Within DD-r2SCAN, H in an interstitial position next to substitutional Sn on the Hf site in monoclinic hafnium(IV) oxide [#14] (overall spin moment 1 μB when the defect charge is -2, 0 μB when it is -3) (remark: one charge is never the lowest (negative U); the pair isn't bound at some charges) is found to have a mass-weighted displacement ΔQ between the charge states (-2/-3) of 3.24 amu^½ Å and a largest displacement of an atom between the charge states (-2/-3) of 0.44 Å.
Within HSE06, Si on Zr's site next to Sr on Zr's site in monoclinic ZrO2 [P21/c] (charge -1, spin 1/2, about C1 symmetry, nucleus: Sr with 8 O at 2.27 to 3.05 Å, part of the defect, 4.59 Å from the atom with the most spin) (remark: this charge is never the stable one; the isotropic part lacks core polarization) is found to have an isotropic ⁸⁷Sr hyperfine coupling a of -2.99 MHz and an axial ⁸⁷Sr hyperfine coupling b (A∥ = a + 2b) of -1.36 MHz.
Within rev-vdW-DF2, the band of the in-plane vibration of H bonded to three Ir (the lower in wavenumber of 2 such; one mode per cell) at the reacting site before the step NMe2* + H* → HNMe2 (earlier: HNMe2 dissociates at a bond to H) on bare Ir(111) surface (1.0 nm² per periodic cell) (remark: such values missed their lab check in r2SCAN+rVV10) is found to have a harmonic wavenumber of 527 cm-1.
the reaction AlH(CH3)2* → AlH(CH3)* + CH3* on Al-terminated RuAl(100) precovered with 13.0 F per nm² (1.07 nm² cell) was studied in harmonic transition-state theory on r2SCAN+rVV10//rev-vdW-DF2 (remark: the same calculation in rev-vdW-DF2 missed its lab check on clean surfaces' barriers; a bond is so stretched that an adsorbate may be little more than its pieces; the layer rearranges into a higher form than its reference, and a lower one may exist; the surface itself rearranges; the barrier may be too high, as the path starts above the reactants' lowest state; the saddle has no imaginary mode on a rigid slab; the saddle is mainly another motion than the bond's breaking), where its log10 of the backward rate constant in s⁻¹ (300 °C, per site at unit coverages) equals -17.4.
Within r2SCAN+rVV10, the band of the umbrella of CH3 bonded to Si (2 modes per cell) at the reacting site after the step O-H* + SiMe3(OMe) → O-SiMe2(OMe)* + CH4 on hydroxylated α-cristobalite SiO2(101) (single silanols, 4.9 OH/nm²) (1.6 nm² per periodic cell) (remark: such values missed their lab check in r2SCAN+rVV10; the product may have lower forms) is found to have a harmonic wavenumber (intensity-weighted mean) of 1280 cm-1 and a harmonic wavenumber with D in place of H of 1018 cm-1.
Within r2SCAN, Ni on Ga's site in zinc-blende GaP [F-43m] (in its lowest form at each charge) (remark: not checked against measurements) is found to have a lowest principal value of the elastic dipole (positive if it expands the crystal) (charge -2, Fermi level at the valence band top) of -7.5 eV, a middle principal value of the elastic dipole (positive if it expands the crystal) (charge -2, Fermi level at the valence band top) of -2.7 eV and a highest principal value of the elastic dipole (positive if it expands the crystal) (charge -2, Fermi level at the valence band top) of -2.7 eV.
Within PBEsol at r2SCAN's lattice, C on Al's site next to Zn on Al's site in alpha-Al2O3 [R-3c] (charge +1, C1 symmetry, local vibrational mode: the 3rd highest of 3, mostly of atoms other than the defect's C) (remark: its lab check passed, but had no case like this) is found to have a harmonic wavenumber of 1036 cm-1.
Within r2SCAN, O vacancy with added F near the amorphous SiO2/amorphous InGaZnO4 interface (1.3 Å from interface 1 on the amorphous InGaZnO4 side) (remark: one site in one model; a lower structure may be missing; not checked against measurements) is found to have a binding energy (positive if bound) relative to interstitial F 5.1 Å into the amorphous InGaZnO4 (Fermi level at the VBM of amorphous InGaZnO4) of 1.64 eV.
Interstitial vanadium (V, which isn't a vacancy) in bixbyite In2O3 [Ia-3] (in the lowest form on its migration path) was studied in r2SCAN (remark: the supercell may bias an open shell's anisotropy; not checked against measurements), where its lowest principal value of the elastic dipole (positive if it expands the crystal) (charge +3, Fermi level at the valence band top) equals 9.0 eV, its middle principal value of the elastic dipole (positive if it expands the crystal) (charge +3, Fermi level at the valence band top) equals 11.3 eV and its highest principal value of the elastic dipole (positive if it expands the crystal) (charge +3, Fermi level at the valence band top) equals 16.5 eV.
Substitutional Zn on the Al site next to substitutional Y on the Al site in wurtzite aluminium nitride [#186] (charge +1, spin 1, about C1 symmetry, nucleus: N with 3 Al at 1.86 to 1.90 Å and 1 Zn at 1.93 Å, 2.95 Å from the atom with the most spin) was studied in HSE06, where its net p spin on the atom (in its PAW sphere) equals 0.140 electrons.
F in an interstitial position next to substitutional P on the N site in wurtzite gallium mononitride (charge -1, Cs symmetry, local vibrational mode: the 6th highest of 9, mostly of atoms other than the defect's F, in a phonon gap) was studied in r2SCAN (remark: the structure may be metastable in r2SCAN), where its share of the mode's kinetic energy (on a P 2.37 Å from the defect's F) equals 0.70, its share of the mode's kinetic energy (on a nearby Ga) equals 0.14 and its share of the mode's kinetic energy (on a Ga 2.12 Å from the defect's F) equals 0.09.
The reaction Al* + 3 F* + PEt3(g) → AlF3(PEt3)(g) at the added Al atom (originally bonded to 5 F) on AlF3/α-AlF3(01-12) with one AlF3 unit added (1.92 nm² slab cell) was studied in r2SCAN+rVV10 (remark: not checked against measurements), where its overall reaction energy per atom removed equals 1.72 eV.